First-principles data

[HSE06+D3(BJ)] HfZr₂S₆ (C2/m): enthalpy of formation = -1.87 eV per atom